Al7P6As (space group R3m, #160), neutral Al vacancy (site 7 of 7), cell size N_atoms = 56 by PBEsol+D3(BJ) (remark: doubtful: the moment doesn't fit the electron count, so bands are partly filled on this k-mesh) → net spin magnetization integrated over the cell 1.223 μB, maximum site-projected spin moment 0.248 μB
Fr3IrF6 (francium iridium fluoride) (space group Fm-3m, #225), neutral Fr vacancy (12-fold site), cell size N_atoms = 40 by r2SCAN → net spin magnetization integrated over the cell 1 μB, maximum site-projected spin moment 0.157 μB
ScZn2BiO6 (scandium zinc bismuth oxide) (space group R3, #146), Cu at the Zn position (site 2 of 2), 1 in every 8 substituted by PBEsol → net spin magnetization integrated over the cell 1.046 μB, maximum site-projected spin moment 0.623 μB
CdZn3S2Te2 (space group Cm, #8), Ga at the Zn position (site 6 of 6), 1 in every 12 substituted by PBE0 (remark: doubtful) → net spin magnetization integrated over the cell 0.500 μB, maximum site-projected spin moment 0.159 μB
Sr3AsSb (space group Pmmn), Te substituting for As, 1 in 6 by mTASK → net spin magnetization integrated over the cell 0.977 μB, maximum site-projected spin moment 0.050 μB
two-layer pseudowollastonite (CaSiO3) (space group C2/c, #15), Cu at the Ca position (site 2 of 2), 1 in every 6 substituted by N12 → net spin magnetization integrated over the cell 1 μB, maximum site-projected spin moment 0.596 μB
CuAsO4 (space group I-4, #82), Zn at the Cu position, 1 in every 4 substituted by HLE16 → net spin magnetization integrated over the cell 1.001 μB, maximum site-projected spin moment 0.137 μB
SiO2 (space group Cc, #9), Sb at the Si position (site 2 of 2), 1 in every 12 substituted by LDA → net spin magnetization integrated over the cell 1 μB, maximum site-projected spin moment 0.201 μB
Lu4Zr3O12 (lutetium zirconium oxide) (space group P-1, #2), neutral Zr vacancy (site 1 of 2), cell size N_atoms = 38 by r2SCAN+D3(BJ)-ATM → net spin magnetization integrated over the cell 4 μB, maximum site-projected spin moment 0.784 μB
LiNbO3-type MgTiO3, P at the Mg position, 1 in every 8 substituted by PBEsol → net spin magnetization integrated over the cell 1 μB, maximum site-projected spin moment 0.178 μB
CaLa2O4 (calcium lanthanum oxide) (space group Fd-3m, #227), neutral Ca vacancy, cell size N_atoms = 28 by HSE06 → net spin magnetization integrated over the cell 2 μB
TiMn2S6 (titanium manganese sulfide) (space group P-3m1, #164), neutral S vacancy (site 2 of 3), cell size N_atoms = 36 by r2SCAN → net spin magnetization integrated over the cell 26 μB, maximum site-projected spin moment 3.551 μB